| Compound | Symmetry | System | Method | Volume [Å³ per atom] |
|---|---|---|---|---|
| Hf₃ZrS₅Se₃ | Cm, #8 | biaxial ε∥ = +0.5%, (100) plane | r2SCAN+D3(BJ) | 24 |